Computed values

compound & space group & theory & result \\
\hline
Nb2BSb & P63/mmc & r²SCAN & field gradient's asymmetry (Sb) 0.00; quadrupole coupling size (Sb) 204 MHz; highest NQR line (Sb) 61.1 MHz \\
AgZn$_{2}$ & Fd-3m, no. 227 & r²SCAN & formation energy -0.05 eV per atom \\
Hf$_{2}$SnN MAX phase & - & r²SCAN & interband ε2 (3 eV) 15; interband ε2 (5 eV) 9.4 \\
CaV2Ir2 & I4/mmm & r²SCAN & interband ε2 (3 eV) 12; interband ε2 (5 eV) 14 \\
LiBa$_{3}$RhO$_{6}$ & C2/c, no. 15 & r²SCAN & mean field temperature 18 K; Curie Weiss temperature 18 K; magnon bandwidth 11 meV \\
Y$_{3}$Ni$_{2}$B$_{2}$N$_{3}$ & I4/mmm, no. 139 & r²SCAN & bulk modulus 189 GPa \\
RbK(BF4)2 & R-3m & r²SCAN & hole mass (in the ab plane) 15 m_e; hole mass (along c) 8.3 m_e \\
InIrF$_{6}$ & C2/m, no. 12 & r2SCAN+rVV10 & formation energy -2.12 eV per atom \\